First-principles data

r²SCAN+U and PBEsol+U predicts that BaLa2FeS5 in I4/mcm has a position of the strongest infrared absorption band of 133 cm^-1, a band strength A of the most intense IR absorption of 1537 km/mol, a sum of IR intensities of 6511 km/mol and a highest polar LO phonon frequency of 369 cm^-1.

r²SCAN+U and HSE06 gives PbMnO(BO3) in Pnma a position of the strongest infrared absorption band of 1162 cm^-1, a band strength A of the most intense IR absorption of 1899 km/mol, a sum of IR intensities of 6435 km/mol and a highest polar LO phonon frequency of 1342 cm^-1.

DFT (r2SCAN) predicts that strontianite (SrCO3) has a position of the strongest infrared absorption band of 1458 cm^-1, a band strength A of the most intense IR absorption of 1164 km/mol, a sum of IR intensities of 2959 km/mol and a highest polar LO phonon frequency of 1568 cm^-1.

PBEsol+U gives Ca2IrO4 in Pbca a position of the strongest infrared absorption band of 505 cm^-1, a band strength A of the most intense IR absorption of 1199 km/mol, a sum of IR intensities of 6079 km/mol and a highest polar LO phonon frequency of 666 cm^-1.

DFT (r2SCAN) gives beta-MoO3 in P2_1/c a position of the strongest infrared absorption band of 149 cm^-1, a band strength A of the most intense IR absorption of 2691 km/mol, a sum of IR intensities of 8621 km/mol and a highest polar LO phonon frequency of 1016 cm^-1.

DFT (r2SCAN) gives SrCu2O4 in I41/a a position of the strongest infrared absorption band of 641 cm^-1, a band strength A of the most intense IR absorption of 837 km/mol, a sum of IR intensities of 2528 km/mol and a highest polar LO phonon frequency of 682 cm^-1.

r²SCAN+U and HSE06 gives CaNiP4O12 in C2/c a position of the strongest infrared absorption band of 1280 cm^-1, a band strength A of the most intense IR absorption of 1633 km/mol, a sum of IR intensities of 12538 km/mol and a highest polar LO phonon frequency of 1351 cm^-1.

DFT (r2SCAN) predicts that β-OsP4 in P-1 has a position of the strongest infrared absorption band of 253 cm^-1, a band strength A of the most intense IR absorption of 336 km/mol, a sum of IR intensities of 1348 km/mol and a highest polar LO phonon frequency of 527 cm^-1.

r²SCAN+rVV10 and r²SCAN predicts that Ba(OH)Br·2H2O in P4/nmm has a position of the strongest infrared absorption band of 2766 cm^-1, a band strength A of the most intense IR absorption of 7857 km/mol, a sum of IR intensities of 12805 km/mol and a highest polar LO phonon frequency of 3839 cm^-1.

DFT (r2SCAN) gives Li3TaO4 in C2/m a position of the strongest infrared absorption band of 346 cm^-1, a band strength A of the most intense IR absorption of 1044 km/mol, a sum of IR intensities of 6674 km/mol and a highest polar LO phonon frequency of 826 cm^-1.

r²SCAN+U gives Rb2NiF6 in Fm-3m a position of the strongest infrared absorption band of 646 cm^-1, a band strength A of the most intense IR absorption of 738 km/mol, a sum of IR intensities of 963 km/mol and a highest polar LO phonon frequency of 675 cm^-1.

r²SCAN+rVV10 and r²SCAN gives ZnGaAlTe4 in I-4 a position of the strongest infrared absorption band of 300 cm^-1, a band strength A of the most intense IR absorption of 536 km/mol, a sum of IR intensities of 1415 km/mol and a highest polar LO phonon frequency of 334 cm^-1.

DFT (r2SCAN) gives MgAl4S7 in Pmn2_1 a position of the strongest infrared absorption band of 453 cm^-1, a band strength A of the most intense IR absorption of 922 km/mol, a sum of IR intensities of 5663 km/mol and a highest polar LO phonon frequency of 534 cm^-1.

DFT (r2SCAN) predicts that double perovskite LiLa2TaO6 has a position of the strongest infrared absorption band of 271 cm^-1, a band strength A of the most intense IR absorption of 1229 km/mol, a sum of IR intensities of 10028 km/mol and a highest polar LO phonon frequency of 658 cm^-1.

r²SCAN+rVV10 and r²SCAN gives C2H4Cl2Pt in P-1 a position of the strongest infrared absorption band of 1039 cm^-1, a band strength A of the most intense IR absorption of 29.8 km/mol, a sum of IR intensities of 353 km/mol and a highest polar LO phonon frequency of 3231 cm^-1.

DFT (r2SCAN) predicts that K2Zn(NH2)4 in P-1 has a position of the strongest infrared absorption band of 232 cm^-1, a band strength A of the most intense IR absorption of 212 km/mol, a sum of IR intensities of 2572 km/mol and a highest polar LO phonon frequency of 3476 cm^-1.

DFT (r2SCAN) predicts that Ag2HgSiSe2S2 in C2 has a position of the strongest infrared absorption band of 444 cm^-1, a band strength A of the most intense IR absorption of 681 km/mol, a sum of IR intensities of 2381 km/mol and a highest polar LO phonon frequency of 524 cm^-1.

r²SCAN+U+rVV10 and HSE06 gives CoMn2O6 in C2/m a position of the strongest infrared absorption band of 500 cm^-1, a band strength A of the most intense IR absorption of 3039 km/mol, a sum of IR intensities of 8665 km/mol and a highest polar LO phonon frequency of 724 cm^-1.

r²SCAN+rVV10 and r²SCAN predicts that Cs2PoBr6 in Fm-3m has a position of the strongest infrared absorption band of 176 cm^-1, a band strength A of the most intense IR absorption of 652 km/mol, a sum of IR intensities of 773 km/mol and a highest polar LO phonon frequency of 200 cm^-1.

DFT (r2SCAN) gives K2TeO3 in P-3 a position of the strongest infrared absorption band of 715 cm^-1, a band strength A of the most intense IR absorption of 977 km/mol, a sum of IR intensities of 1765 km/mol and a highest polar LO phonon frequency of 772 cm^-1.

DFT (r2SCAN) gives Y3Bi5O12 in I-43m a position of the strongest infrared absorption band of 413 cm^-1, a band strength A of the most intense IR absorption of 6348 km/mol, a sum of IR intensities of 18121 km/mol and a highest polar LO phonon frequency of 654 cm^-1.

DFT (r2SCAN) predicts that Pr2O2(CN2) in P-3m1 has a position of the strongest infrared absorption band of 2101 cm^-1, a band strength A of the most intense IR absorption of 4262 km/mol, a sum of IR intensities of 8301 km/mol and a highest polar LO phonon frequency of 2199 cm^-1.

r²SCAN+U and HSE06 predicts that Mg2CrV3O8 in R-3 has a position of the strongest infrared absorption band of 408 cm^-1, a band strength A of the most intense IR absorption of 2818 km/mol, a sum of IR intensities of 10311 km/mol and a highest polar LO phonon frequency of 737 cm^-1.

r²SCAN+rVV10 and r²SCAN gives Li2Sn(OH)6·2H2O in P21/c a position of the strongest infrared absorption band of 2959 cm^-1, a band strength A of the most intense IR absorption of 5945 km/mol, a sum of IR intensities of 22422 km/mol and a highest polar LO phonon frequency of 3545 cm^-1.